Computed values

Crystal; Space group; Theory; Mean nearest-neighbour distance of O [angstrom]; Mean nearest-neighbour distance of S [angstrom]
Li4C2SO5; C2; PBEsol; 1.290; 1.752